First-principles data

With r2SCAN+rVV10, we obtain for adsorbed HfCl4 on the hydroxylated (-111) surface of monoclinic ZrO2, with 4.5 bridging OH groups per nm² (molecularly adsorbed at 0.75 per nm²) (remark: a bond of the surface opens) a net Bader charge on the adsorbate of -0.18 e and a vacuum level shift on adsorption of 1.14 eV.

With r2SCAN on r2SCAN+rVV10 geometries, we obtain for a free-standing (111) slab of polar orthorhombic (Pca21) Hf0.5Zr0.5O2 with 5 cation layers (c as the polar axis, Hf layers alternating with Zr layers, each surface carrying 1 adsorbed NH3 per 45 Å²) (remark: not checked against measurements) an energy of the crystal that it was cut from relative to the bulk monoclinic (P21/c) phase of 54.6 meV per cation.

Calculations on initially bare (10-10)-oriented AlN after a surface uptake of 6.5 × 10¹⁴ HF/cm² (simulation cell with a 0.93 nm² cross-section parallel to the surface) with HSE06//r2SCAN+rVV10 yield a shift of the vacuum level from the unmodified surface (against the potential deep in the slab) of 2.42 eV.

With PBE0-D3(BJ)//ωB97X-D3(BJ), we obtain for the gas-phase DEA reaction SiH3(NCO) + e⁻ → SiH2(NCO) + H⁻ (remark: not checked against measurements) a thermochemical threshold energy at 0 K of 3.11 eV.

Calculations on the reaction Zn(C2H5)* + H* → Zn* + C2H6* on Rh(111) with harmonic transition-state theory on r2SCAN+rVV10//rev-vdW-DF2 (remark: the same calculation in rev-vdW-DF2 missed its lab check on barriers; a lower path, on which other bonds change too, may exist; the slab's lower magnetic state isn't used) yield a log10 of the forward rate constant in s⁻¹ (200 °C, per site at unit coverages) of 0.2, a log10 of the forward rate constant in s⁻¹ (300 °C, per site at unit coverages) of 2.4, a log10 of the forward rate constant in s⁻¹ (400 °C, per site at unit coverages) of 3.9 and a log10 of the backward rate constant in s⁻¹ (300 °C, per site at unit coverages) of 2.0.

Calculations on gaseous Fe(C6H6)(cod) (cod: 1,5-cyclooctadiene) with PBE0-D3(BJ) yield a dipole moment of 1.51 D, a HOMO energy of -5.18 eV, a calculated HOMO-LUMO gap of 4.92 eV, a zero-point energy of 752.2 kJ/mol, a standard entropy at 298 K of 446 J/(mol K) and a harmonic wavenumber of the strongest infrared band of 2995 cm-1.

With r2SCAN, we obtain for tetragonal calcium disilicide (r2SCAN-optimized geometry) a ballistic conductance per area (across the (001) plane) of 0.255 ×10¹⁵ S/m², a ballistic conductance per area (across the (100) plane) of 0.358 ×10¹⁵ S/m², a ballistic conductance per area (across the (110) plane) of 0.395 ×10¹⁵ S/m², a ballistic conductance per area (across the (101) plane) of 0.352 ×10¹⁵ S/m² and a ballistic conductance per area (across the (111) plane) of 0.392 ×10¹⁵ S/m².

With RPBE//rev-vdW-DF2, we obtain for the reaction SiH2F* → SiHF* + H* on Mo(111) (remark: not checked against measurements) a reaction energy (each species adsorbed separately) of -0.15 eV.

With r2SCAN+rVV10, we obtain for a rocksalt (RS) Al0.75Sc0.25N supercell with substitutional doping of 4.17 Mg per 100 cations and 4.17 O per 100 anions (fully relaxed, single Al34Sc12Mg2N46O2 SQS) an effective coordination number of Al of 5.8, a mean bond length of Al of 2.055 Å, an effective coordination number of Sc of 5.9, a mean bond length of Sc of 2.151 Å, an effective coordination number of Mg of 5.9 and a mean bond length of Mg of 2.122 Å.

With PBEsol ΔSCF on r2SCAN+rVV10 geometries, we obtain for a C atom (bonded to 3 H and C; one of 4 alike) of intact adsorbed SiH2(NEt2)2 on bare α-Al2O3(0001) (coverage 0.73 per nm²) (remark: its lab check passed, but had no case like this; partly dissociated, with a bond stretched by over 18%) a core-level C 1s binding energy (from the vacuum level of the adsorbate-free surface, calibrated to one measured line) of 289.71 eV.

With r2SCAN+rVV10, we obtain for Pca2₁ ZrO2 with 18.8% Gd on cation sites, compensated by vacancies on 4.69% of O sites (fully relaxed, one Zr26Gd6O61 SQS, uniform switching through the tetragonal P4_2/nmc structure) (remark: not checked against measurements; the polar phase is strongly distorted; a more distorted form of the stress-free polar phase is lower; the tetragonal structure is distorted; the reversed state isn't stable) a barrier to reach the tetragonal phase of 5.0 meV per formula unit.

Calculations on the gas-phase ion-pair formation e⁻ + GaMe(CF3) → GaMe⁺ + CF3⁻ + e⁻ with B2GP-PLYP-D3(BJ)//ωB97X-D3(BJ) (remark: not checked against measurements) yield a thermochemical threshold energy at 0 K of 7.51 eV.

Calculations on gaseous SeMe(SiH3) (name: methyl(silyl)selenium) with binary-encounter-Bethe (BEB) theory on Hartree-Fock orbitals with an ωB97M-V threshold (remark: not checked against measurements) yield a total electron-impact ionization cross section at 70 eV of 11.6 Å², a total electron-impact ionization cross section at 100 eV of 10.8 Å², a total electron-impact ionization cross section at 200 eV of 8.04 Å², a total electron-impact ionization cross section at 500 eV of 4.49 Å² and a total electron-impact ionization cross section at 1000 eV of 2.66 Å².

Calculations on the gas-phase dissociative ionization e⁻ + SnMe3(OH) → SnMe2(OH) + CH3⁺ + 2 e⁻ with CCSD(T)//ωB97X-D3(BJ) (remark: not checked against measurements) yield a thermochemical threshold energy at 0 K of 12.77 eV.

Calculations on an Al atom (bonded to 3 H and N) of gaseous trihydrido(trimethylamine)aluminium (AlH3(NMe3)) (molecule in isolation) with PBEsol ΔSCF on r2SCAN+rVV10 geometries (remark: its lab check passed, but lacked some of these elements) yield a core-level Al 2p3/2 binding-energy shift (relative to Al bonded to 3 Cl in gaseous AlCl3) of -3.98 eV.

With transition-state theory on r2SCAN+rVV10 (no better than guessing on published processes), we obtain for the initial uptake of bis(ethylcyclopentadienyl)ruthenium after the inhibitor hexanethiol (100 Pa; a layer with a one-molecule gap in each cell wherever it stays) on clean Cu(111) vs. SiOCH modelled as methylated a-SiO2 with 2.8 Si-CH3/nm² and 1.4 OH/nm² (precursor supplied at 10 Pa) (remark: this method missed its lab check on sticking probabilities; first steps on ideal surfaces, not a film's selectivity; one patch of a glass that a learned potential made; the slab may have a lower form; this approach missed its lab check on selectivity; uptake on Cu(111) is rough; uptake on SiOCH may be too high) a log10 of the uptake rate on Cu(111) over that on SiOCH (250 °C) of -5.8.

Calculations on the aqueous cleavage of the Si-N bond of Si(OH)3-NH2 (a cluster model of silicon nitride) by HF with H3PO4 (3 further explicit waters, etchant at 1 mol/L, its parts already together, associative path) with PBE0-D3(BJ)/SMD//B3LYP-D4 (remark: this method missed its lab check; ωB97M-V's Si-N barriers are far below those from measured etch rates) yield a Gibbs energy barrier at 25 °C (largest rise from the reactants or any minimum reached first) of 26.8 kJ/mol and a log10 of the Eyring rate per bond in s⁻¹ (25 °C, 1 mol/L of preassociated etchant) of 8.1.

Calculations on acetone adsorbed on bare α-MoO3(010) (molecularly adsorbed at 0.77 per nm²) with r2SCAN+rVV10 yield a net Bader charge on the adsorbate of 0.04 e and a vacuum level shift on adsorption of -0.90 eV.

With HSE06 on r2SCAN geometries, we obtain for an O atom (bonded to 2 In, 1 Ga and 1 Zn; to 2 In and 1 Zn without the defect; 3.57 Å from the defect) at interstitial H (charge +1; as a hydroxyl; nearest metals In at 2.6 Å, In at 2.8 Å, Ga at 2.8 Å, In at 2.9 Å and Ga at 3.1 Å) in amorphous indium gallium zinc oxide with an atomic ratio of In:Ga:Zn = 2:1:1 (remark: such values missed their lab check; a learned potential made the glass) a quadrupole coupling C_Q of ¹⁷O of 1.31 MHz.

Calculations on an O atom (neighbours Zn at 1.99 Å (which has 4 O), Ga at 2.00 Å (4 O), Zn at 2.09 Å (4 O), In at 2.17 Å (4 O); 2.26 Å from the defect) at an O vacancy (charge +1; the missing O was bonded to 2 In and 1 Ga; nearest metals Ga at 1.8 Å, In at 2.2 Å, In at 2.2 Å, Ga at 3.3 Å and Ga at 3.5 Å) in amorphous indium gallium zinc oxide with an atomic ratio of In:Ga:Zn = 1:1:2 with HSE06 on r2SCAN geometries (remark: a learned potential made the glass; it may ionize in a larger cell; this form is never the stable one in HSE06) yield a net s spin on the atom (in its PAW sphere) of 0.011 electrons and a net p spin on the atom (in its PAW sphere) of 0.046 electrons.

Calculations on the reaction RhF6* + H* → RhF5* + HF* on the Al/Rh-terminated RhAl(110) surface with r2SCAN+rVV10//rev-vdW-DF2 (remark: this method puts whole depositions too far uphill) yield a reaction energy (each species adsorbed separately) of -2.26 eV.

Calculations on the reaction O-H* + Ni(acac)2 → O-Ni(acac)* + Hacac (first ligand exchange) on α-cristobalite SiO2(101) with 4.9 single silanols per nm² (1.63 nm² cell) with rev-vdW-DF2//r2SCAN+rVV10 (remark: r2SCAN+rVV10 missed its lab check on barriers; a spin crossing wasn't calculated; its electronic state is in doubt) yield an activation barrier (from the adsorbed state) of 1.17 eV, a transition-state energy (relative to the separated reactants) of -0.07 eV and a reverse barrier (from the adsorbed products) of 0.41 eV.

With transition-state theory on rev-vdW-DF2//r2SCAN+rVV10, we obtain for the reaction Ru(tmm)(CO)3 → C7H5O3Ru* + H* (by C-H scission; Ru(tmm)(CO)3 = tricarbonyl(trimethylenemethane)ruthenium) at a full inhibitor layer of methanethiol (bound by MeSH → CH3S* + ½ H2; 6.3 per nm²), less one molecule per cell, on Ru (0001), bare (10 Pa gas pressure, 1.57 nm² cell) (remark: not checked against measurements; an unconfirmed saddle; other bonds change too; the inhibitors move aside, over an unknown barrier; with estimated vibrations) a log10 of the reverse rate constant in s⁻¹ (250 °C) of 6.9.

Calculations on (N2)_i in amorphous In–Ga–Zn–O (In:Ga:Zn = 2:1:2) (void-adjacent site where it sits as molecular N2 in charge state 0, one N bonded to In at 2.59 Å and the other to no metal, EF at the CBM, relative to N2 gas) with DD-PBE0 (remark: a learned potential made the glass; not checked against measurements; without dispersion; one site in one model) yield a formation energy (charge 0) of 0.90 eV.

Calculations on the electron-induced loss of a singly charged hydrogen cation from gas-phase HfH2F leaving neutral HfHF and 2 free electrons with CCSD(T)//ωB97X-D3(BJ) (remark: not checked against measurements; a structure keeps a stray imaginary mode) yield a thermochemical threshold energy at 0 K of 16.72 eV.

Calculations on a C vacancy complexed with the H interstitial in 4H-silicon carbide (4H host, nearly Cs-symmetric S = 1/2 center at the carbon k site, net charge 0) with HSE06 yield a net spin on all the C atoms of 0.26 electrons, a net spin on all the H atoms of 0.15 electrons and a net spin on all the Si atoms of 0.59 electrons.

With r2SCAN, we obtain for a Zn atom (bonded to 3 O and 1 H; to 4 O without the defect; 1.93 Å from the defect) at an O vacancy holding one H (charge +1; as H on metal; the missing O was bonded to 1 Ga and 3 Zn; nearest metals Ga at 1.8 Å, Zn at 1.9 Å, Zn at 2.9 Å, Zn at 3.1 Å and Ga at 3.3 Å) in amorphous phase of InGaZnO4 (3 K/ps quench) (remark: not checked against measurements; a learned potential made the glass; includes a lasting rearrangement of the glass; without the cell's charged background, about 0.2 eV higher per unit of positive charge; with the core hole its sign may differ) an initial-state Zn 1s binding-energy shift (relative to its element's mean in the defect-free film) of 0.82 eV and an initial-state Zn 1s binding-energy shift (relative to the same atom without the defect) of 0.51 eV.

Calculations on CCCC adsorbed on Si-terminated MnP-type RhSi(011) (axes b < a < c) with rev-vdW-DF2 yield a net Bader charge on the adsorbate of -1.67 e, a work function change on adsorption (one adsorbate per 1.58 nm²) of 0.27 eV and a highest harmonic wavenumber of the adsorbate of 1960 cm-1.

With r2SCAN ΔSCF on r2SCAN+rVV10 geometries, we obtain for an O atom (in CH3O; bonded to C, and to 3 La of the surface; accepting an H bond from O) of reacted MeOH (split into CH3O (on La) and H (on La and O)) on pristine (0001) facet of hexagonal-phase La2O3 (adsorbate coverage of 0.83 per nm²) (remark: not checked against measurements; other products may be lower) an initial-state part of the O 1s shift (relative to O bonded to H and C in gaseous MeOH) of -1.20 eV.

Calculations on a Cl atom (in Cl3W; bonded to W; one of 2 alike) of reacted WCl5 (split into Cl3W (on Al and Ru) and 2 × Cl (on Al and Ru)) on pristine RuAl(110) (adsorbate coverage of 1.00 per nm²) with RPBE ΔSCF on r2SCAN+rVV10 geometries (remark: not checked against measurements; other products may be lower) yield a core-level Cl 2p3/2 binding-energy shift (relative to Cl bonded to H in gaseous HCl, after adding the adsorbate-free surface's work function) of -4.02 eV.

With ωB97M-V/C-PCM//B3LYP-D4, we obtain for rupture of the silicon–carbon bond of the low-k organosilicate model compound Si(OH)3-CH3 by the combined action of HF and H3O⁺ in an aqueous medium (3 further explicit waters, etchant at 1 mol/L, its parts already together, an alternative to the lowest path found, dissociative path) (remark: this method missed its lab check) a Gibbs energy barrier at 25 °C (largest rise from the reactants or any minimum reached first) of 162.3 kJ/mol.

Calculations on the homogeneous gas reaction in which WCl6 and Zn(C2H5)2 swap ligands to yield W(C2H5)Cl5 and Zn(C2H5)Cl with ωB97X-D3(BJ) (ωB97X-V for some structures) yield an activation entropy at 298 K and 1 bar (from separated reactants, singlet path) of -169.0 J/(mol K) and a zero-point contribution to the activation enthalpy (from separated reactants, singlet path) of 1.4 kJ/mol.